Calculated properties

When gas-phase elimination of atomic iodine from RuI2(CO)2⁺ yielding RuI(CO)2⁺ is calculated with ωB97M-V//ωB97X-D3(BJ) (remark: not checked against measurements), the dissociation energy at 0 K is 1.69 eV.

When the gas-phase dissociation GeH3(iPr)⁺ → GeH2(iPr) + H⁺ is calculated with ωB97M-V//ωB97X-D3(BJ) (remark: not checked against measurements), the dissociation energy at 0 K is 8.06 eV.

We ran ωB97M-V//ωB97X-D3(BJ) on the gas-phase reaction IrH2F2⁻ → IrH2F⁻ + F (remark: not checked against measurements) and found that its dissociation energy at 0 K is 4.22 eV.

When the gas-phase dissociation Ph⁻ → C6H4⁻ (SMILES c1ccccc#1) + H (parent molecule: phenyl radical) is calculated with ωB97M-V//ωB97X-D3(BJ) (remark: not checked against measurements), the dissociation energy at 0 K is 4.03 eV.

We ran ωB97M-V//ωB97X-D3(BJ) on the gas-phase dissociation SiF3(Me-amd)⁻ → SiF3⁻ + Me-amd (Me-amd: N,N'-dimethylacetamidinato) (remark: not checked against measurements; the ion is at best metastable; a dipole-bound anion wouldn't show in this basis) and found that its dissociation energy at 0 K is 2.17 eV.

When SnCl4(PH3)⁻(g) → SnCl4⁻(g) + PH3(g) is calculated with ωB97M-V//ωB97X-D3(BJ) (remark: not checked against measurements), the dissociation energy at 0 K is 0.08 eV.

When S⁺ loss from the rearranged gas-phase MoSF4⁺ ion to give MoF4 is calculated with ωB97M-V//ωB97X-D3(BJ) (remark: not checked against measurements; unsure, as CCSD(T) disagrees), the dissociation energy at 0 K is 2.99 eV.

When the gas-phase dissociation AlMe2Et⁺ → AlMeEt + CH3⁺ is calculated with ωB97M-V//ωB97X-D3(BJ) (remark: not checked against measurements), the dissociation energy at 0 K is 5.02 eV.